Within r2SCAN+rVV10, the reaction O-H* + HfCp2Me2 → O-Hf(C5H5)2Me* + CH4 (HfCp2Me2 = bis(cyclopentadienyl)dimethylhafnium) at a full inhibitor layer of trimethoxy(propyl)silane (bound by Si(nPr)(OMe)3 + H* → SiC5H13O2* + CH4O; 2.8 per nm²), less one molecule per cell, on a-SiO2 with a surface OH coverage of 4.1 per nm² (simulation cell cross-section 1.45 nm²) (remark: one patch of a glass that a learned potential made; the slab has a lower form) is found to have a r‡(H–C) for the reacting atoms of 1.49 Å, a r‡(Hf–O) for the reacting atoms of 2.47 Å, a r‡(O–H) for the reacting atoms of 1.10 Å and a r‡(Hf–C) for the reacting atoms of 2.49 Å.

Within r2SCAN+rVV10, the reaction N-H* + Ru(EtCp)(dmpd) → N-Ru(dmpd)* + EtCpH (Ru(EtCp)(dmpd) = (2,4-dimethylpentadienyl)(ethylcyclopentadienyl)ruthenium) at a full inhibitor layer of butanal (bound by butanal → C4H8O*; 0.9 per nm²) on amorphous Si3N4 with 4.3 NH2 and 4.3 NH per nm² (1.16 nm² cell) (remark: one patch of a glass that a learned potential made; the slab has a lower form) is found to have a r‡(H–C) for the reacting atoms of 1.26 Å, a r‡(Ru–N) for the reacting atoms of 2.18 Å, a r‡(N–H) for the reacting atoms of 1.45 Å, a shortest of the 5 reacting Ru–C distances at the transition state of 2.16 Å and a reacting Ru-C distance at the transition state, longest of 5 of 3.19 Å.